Q: What does r2SCAN+rVV10 give for a free-standing (001) film of 2 cation layers cut from antipolar orthorhombic (Pbca) Hf0.5Zr0.5O2 (indexed on a 10.0 × 5.2 × 5.1 Å cell, Hf and Zr in alternate planes, bare) (remark: not checked against measurements; the film left that phase as it relaxed, and what it became depends on the search)?
A: The average M–O_2c bond length at the higher-vacuum-level surface is 1.96 Å, the ⟨q_Bader⟩ of O bound to 2 cations at the higher-E_vac surface is -1.22 e, the average M–O_3c bond length at the higher-vacuum-level surface is 2.12 Å, the ⟨q_Bader⟩ of O bound to 3 cations at the higher-E_vac surface is -1.34 e, the average M–O_4c bond length at the higher-vacuum-level surface is 2.25 Å and the ⟨q_Bader⟩ of O bound to 4 cations at the higher-E_vac surface is -1.37 e.

Task: estimate the r2SCAN+rVV10 result for a nonpolar o-phase (Pbcn) HfO2 (100) film with 6 layers of metal ions and vacuum on both sides (indexed with a = 4.9 Å, b = 5.7 Å, c = 5.2 Å, clean slab biaxially strained by -3%) (remark: not checked against measurements; the film left that phase as it relaxed, and what it became depends on the search).
Answer: ⟨M–O⟩ bond length of 2-coordinated surface O atoms 1.97 Å, mean Bader charge of 2-coordinate oxygen at the surface -1.22 e, ⟨M–O⟩ bond length of 4-coordinated surface O atoms 2.26 Å and mean Bader charge of 4-coordinate oxygen at the surface -1.38 e

Q: What does r2SCAN+rVV10 give for an isolated slab of 8 cation layers cut parallel to the (001) plane of β-Ga2O3 (space group C2/m) (pristine surface, indexed using lattice parameters 12.2, 3.0 and 5.8 Å) (remark: not checked against measurements)?
A: The ⟨M–O⟩ bond length of 2-coordinated surface O atoms is 1.76 Å, the mean Bader charge of 2-coordinate oxygen at the surface is -1.22 e, the ⟨M–O⟩ bond length of 3-coordinated surface O atoms is 1.94 Å, the mean Bader charge of 3-coordinate oxygen at the surface is -1.25 e, the ⟨M–O⟩ bond length of 4-coordinated surface O atoms is 2.06 Å and the mean Bader charge of 4-coordinate oxygen at the surface is -1.30 e.

Task: estimate the r2SCAN+rVV10 result for a vacuum-separated ZrO2 (001) slab containing 6 cation planes and constructed from the non-centrosymmetric orthorhombic structure (space group Pca2_1) (polar c axis, Cl⁻ adsorption on the positive face and H⁺ adsorption on the negative face, 1 of each per 27 Å² surface cell) (remark: not checked against measurements).
Answer: mean cation–O bond length for 2-coordinate O on the negatively polarized surface 2.01 Å, mean atoms-in-molecules (AIM) charge per O atom bonded to 2 cations at the negative (P−) polar face -1.24 e, mean cation–O bond length for 3-coordinate O on the negatively polarized surface 2.18 Å, mean atoms-in-molecules (AIM) charge per O atom bonded to 3 cations at the negative (P−) polar face -1.35 e, average bond length of OH coordinated to 2 cations on the negatively polarized surface 2.19 Å and mean Bader charge on OH bonded to 2 cations at the negative polar face -0.69 e

Q: What does r2SCAN+rVV10 give for a free-standing slab model of the anatase (I41/amd) TiO2 (001) surface containing 6 cation layers (2×2 supercell, 3 H2O adsorbed on each surface per 57 Å² cell) (remark: not checked against measurements)?
A: The ⟨M–O⟩ bond length of 2-coordinated surface O atoms is 1.84 Å, the mean Bader charge of 2-coordinate oxygen at the surface is -1.12 e, the ⟨M–O⟩ bond length of 3-coordinated surface O atoms is 1.97 Å, the mean Bader charge of 3-coordinate oxygen at the surface is -1.20 e, the ⟨d_M–OH⟩ for 1-coordinate surface OH is 1.88 Å and the average Bader charge of surface OH bonded to 1 cation is -0.58 e.